DFT results

With r²SCAN on r²SCAN+rVV10 geometries, we obtain for the adsorbed product of the step Si-H* + HfCl4 → Si-HfCl3* + HCl on Si-terminated (0001) surface of 4H-SiC with one hydrogen atom adsorbed on each terminal Si (areal coverage of 1.02 per square nanometer) (remark: the product may have lower forms) a vacuum level (VL) shift due to the adsorbate, referenced to the adsorbate-free surface of 0.36 eV.
With HSE06, we obtain for a Te substitutional on O (TeO) in beta-gallium sesquioxide (O site with Ga coordination number 3 and average bond distance 1.91 Å, supercell moment 0 μB for charge +6, 1 μB for charge +5, metastable atomic arrangement for charge +6) (remark: it has rearranged away from the named sites; the same atoms are lower as another defect; one charge is never the lowest (negative U); an unsure charge correction; such barriers missed their lab check, and real ones can be far lower) a ΔE_b for e⁻ capture (Marcus), initial charge state +6 of 0.13 eV.
Calculations on an O atom (bonded to 1 In, 1 Ga and 1 Zn; 3.87 Å from the defect) at interstitial H (charge -1; as a hydroxyl; nearest metals In at 2.5 Å, Zn at 2.6 Å, In at 2.8 Å, Zn at 2.8 Å and Zn at 2.8 Å) in low-density a-InGaZnO4 (ρ = 4.75 g/cm³) with HSE06 on r²SCAN geometries (remark: such values missed their lab check; a learned potential made the glass; metals trap two of the electrons, and in HSE06 such forms are almost never as stable as charge +1; includes a lasting rearrangement of the glass) yield a NQCC C_Q for ¹⁷O of 4.94 MHz.
With PBEsol, we obtain for polar Pca2₁ ZrO2 containing Ni on 3.12% of cation sites together with compensating O-site vacancies on 1.56% of O sites (σ = 0, one Zr31NiO63 SQS supercell, coherent polarization reversal with polar/spacer layer exchange) (remark: not checked against measurements) a transition-state energy for polarization switching, relative to the initial polar state of 47.2 meV per formula unit, a ΔE between final and initial polarization states, E_final − E_initial, with dopants kept on their original sites of 23.9 meV per formula unit and a half of the polarisation reversal 2P_s along the c-axis of 49.9 μC/cm2.
With r²SCAN+rVV10, we obtain for the reaction RuCp2 → C10H9Ru* + H* (by C-H scission; RuCp2 = bis(cyclopentadienyl)ruthenium) at a full inhibitor layer of 3-hexyne (bound by hexyne → C6H9* + ½ H2; 2.7 per nm²) on pristine Cu(111) (1.48 nm² periodic slab model) (remark: not checked against measurements; an unconfirmed saddle; the inhibitors move aside, over an unknown barrier) a transition-state energy referenced to the reactants at infinite separation of 1.31 eV, a transition-state energy relative to the adsorbed state of 1.92 eV and an inhibitor-induced shift in transition-state energy (inhibited minus uninhibited surface, each at its best site) of 1.09 eV.
With rev-vdW-DF2, we obtain for the band of the Ge-Si stretch of SiH3 bonded to Ge (one mode per cell) at the reacting site after the step SiH3CH3(g) → SiH3* + CH3* (at the two atoms of one dimer (bare Ge and bare Ge)) on Si(001)-(2×1) slab with the remaining surface sites passivated by hydrogen (slab model with a cell area of 2.4 nm²) (remark: not checked against measurements; the product may have lower forms) an out-of-plane IR intensity per cell of 0.0 km/mol.
Calculations on the TS of the ligand exchange NbCl5(g) + Si2H6(g) → NbHCl4(g) + SiH3SiH2Cl(g) (along the singlet reaction coordinate) with ωB97X-D3(BJ) yield a magnitude of the imaginary vibrational frequency of 153 1/cm, a Nb–Si distance for the extra bond between the two reactants of 3.19 Å, a Mayer bond order of the extra niobium–silicon bond connecting the two reactant fragments of 0.22 and a Hirshfeld partial charge summed over the first reactant's atoms of 0.03 e.
With r²SCAN, we obtain for Si migration by the vacancy mechanism in theta-Al2O3 in C2/m (path: the lowest for long-range travel along one line, on Al's site, paired with a vacancy of Al, charge -2) (remark: a rival form or path lies close; not checked against measurements) a lowest principal component of the activation elastic dipole tensor, transition state minus the orientation average of the ground state (positive if the crystal expands) of -7.8 eV, a ΔP_2 (ΔP_1 ≤ ΔP_2 ≤ ΔP_3), principal values of the saddle-point elastic dipole minus the orientation-averaged ground-state dipole, positive = expansive of -3.0 eV and a highest principal value of the activation elastic dipole tensor (saddle point minus orientation-averaged ground state, positive for expansion) of 17.1 eV.
With PBE0-D3(BJ)//ωB97X-D3(BJ), we obtain for the gas-phase dissociative ionization e⁻ + TiEtCl2 → TiEtCl⁺ + Cl + 2 e⁻ (remark: not checked against measurements) a 0 K thermochemical threshold energy of 11.58 eV.
Calculations on the step BH3* + Br* → BH2* + HBr* on Mo(110) with a preadsorbed Br coverage of 6.2 nm⁻² (periodic surface cell of 1.12 square nanometres) with rev-vdW-DF2 (remark: not checked against measurements) yield a reaction energy at infinite separation of the adsorbed species of 1.93 eV.
Calculations on loss of neutral NH2 on electron ionization of gas-phase P(NH2) to leave P⁺ and 2 free electrons with ωB97M-V//ωB97X-D3(BJ) (remark: not checked against measurements; a ground state's spin is unsure) yield a 0 K thermochemical threshold energy of 13.47 eV.
Calculations on a Cl atom (bonded to Si; one of 2 alike) of gaseous dichlorosilane (SiH2Cl2) (isolated molecule) with r²SCAN on r²SCAN+rVV10 geometries yield a ground-state Bader charge of Cl of -0.75 e and a Q_Bader of Cl (final state, incl. core-hole charge) of 0.05 e.
With binary-encounter-Bethe (BEB) theory on Hartree-Fock orbitals with an ωB97M-V threshold, we obtain for gaseous Hf(NEtMe) (name: (ethylmethylamido)hafnium) (remark: not checked against measurements; Hartree-Fock's electronic state may differ from DFT's) a 8 eV total electron ionisation (EI) cross-section of 1.19 Å², a 10 eV total electron ionisation (EI) cross-section of 2.66 Å², a 12 eV total electron ionisation (EI) cross-section of 4.03 Å², a 15 eV total electron ionisation (EI) cross-section of 5.89 Å², a 20 eV total electron ionisation (EI) cross-section of 9.13 Å² and a 30 eV total electron ionisation (EI) cross-section of 13.3 Å².
Calculations on adsorbed cyclo[CH2CH2CH2CH2CHCH] on the Si-terminated tetragonal MoSi2(112) surface with r²SCAN+rVV10//rev-vdW-DF2 (remark: the same calculation in rev-vdW-DF2 missed its lab check) yield an E_ads (negative if bound) of -1.46 eV and a formation energy w.r.t. CH4(g) + H2(g) of 4.46 eV.
With ωB97M-V//r²SCAN+rVV10, we obtain for the reaction Hf* + F* + Sn(acac)2(g) → Hf(acac)* + SnF(acac)(g) at a top Hf atom (originally bonded to 5 F and 1 O) on non-crystalline HfO2 with 6.7 F atoms per square nanometre (in-plane supercell area: 1.19 nm2) (remark: not checked against measurements; a state may be metastable; one patch of a glass that a learned potential made; the surface is metastable, as it has a lower form) a reaction energy for uptake of the ligand of -0.72 eV.
Calculations on the reaction SiH2Cl2(g) + Cl* → H* + SiHCl3(g) (exchange with a surface group; the two bonds swap partners) at a surface Ge atom on Cl-covered Ge(110) (1.36 nm² cell) with ωB97M-V//r²SCAN+rVV10 with a CCSD(T) cluster correction (remark: not checked against measurements; includes the strain of a crowded layer) yield a forward reaction barrier from the adsorbed state of 2.29 eV, an apparent barrier referenced to separated reactants of 1.94 eV, a reverse activation barrier measured from the adsorbed final state of 3.02 eV and an overall energy barrier including desorption (largest rise from any state to a later one) of 2.29 eV.